Calculated properties

Compound	Space group	System	Theory	Specific surface energy [J m⁻²]
CsCl-type NiIn(111)	-	NM calculation	DFT-r2SCAN	1.20
PdSnSe3	C2/m	(20-3) surface	r2SCAN+rVV10	0.20
rhombohedral Y$_{3}$Pd$_{4}$(4-3-11)	No. 148	-	DFT-r2SCAN	1.24
L21 Co$_{2}$VSi(111)	-	-	DFT-r2SCAN	2.73
orthorhombic CaNbO$_{3}$(110)	-	-	r2SCAN+rVV10	1.58
orthorhombic Mo$_{2}$BC(111)	No. 63	-	DFT-r2SCAN	1.87
cubic Y$_{7}$MoNi$_{8}$Bi$_{8}$(100)	No. 216	-	DFT-r2SCAN	1.05
hexagonal DyAl$_{3}$C$_{3}$(10-10)	No. 194	-	DFT-r2SCAN	1.84
monoclinic HgXe$_{7}$I$_{8}$F$_{56}$(110)	No. 12	-	r2SCAN+rVV10	0.19
tetragonal Ca$_{3}$Ta$_{2}$O$_{8}$(121)	No. 88	-	DFT-r2SCAN	0.84
monoclinic Zr$_{6}$N$_{5}$(131)	No. 12	-	DFT-r2SCAN	1.56
hexagonal Y$_{3}$SnN$_{2}$(20-21)	No. 194	-	r2SCAN+rVV10	1.45
orthorhombic Mg$_{3}$CdS$_{4}$(120)	No. 31	-	DFT-r2SCAN	0.58
Fe6NiGaN2	Fm-3m	(100) surface	DFT-r2SCAN	1.53
cubic Fe$_{3}$Ni$_{12}$Ge(100)	No. 229	-	DFT-r2SCAN	2.50
rhombohedral Mn$_{3}$CoSi$_{4}$(11-23)	No. 146	-	DFT-r2SCAN	1.82
monoclinic K$_{2}$Ti$_{2}$O$_{5}$(001)	No. 12	-	DFT-r2SCAN	0.37
tetragonal PbB$_{2}$Se$_{4}$(211)	No. 97	-	DFT-r2SCAN	0.23
ErZnAsSe	P4/nmm	(111) surface	DFT-r2SCAN	0.57
Ca3Pt2Ga2	Pbcm	(111) surface	DFT-r2SCAN	0.91
monoclinic Ba(O$_{2}$)$_{2}$(001)	No. 15	-	DFT-r2SCAN	0.28
cubic ThB$_{12}$(100)	No. 225	-	DFT-r2SCAN	2.87
CoGa2	P4/mmm	(101) surface	DFT-r2SCAN	1.52
trigonal Sc$_{3}$AgGa$_{2}$(10-10)	No. 164	-	DFT-r2SCAN	1.38
Hf4O	Cmce	(111) surface	r2SCAN+rVV10	2.47
orthorhombic Hf$_{3}$PN(023)	No. 63	-	DFT-r2SCAN	2.10
L12 TiIr$_{3}$(221)	No. 221	-	DFT-r2SCAN	2.97
CuAl5	P4/mmm	(203) surface	r2SCAN+rVV10	1.22
rhombohedral Mn$_{4}$Co$_{3}$(13-41)	No. 148	-	DFT-r2SCAN	2.45
Th5AsS4	Immm	(105) surface	DFT-r2SCAN	0.86
hexagonal ZrNiAl(0001)	No. 189	NM calculation	DFT-r2SCAN	2.17
orthorhombic Ti$_{3}$IrN(031)	No. 74	-	DFT-PBEsol	2.51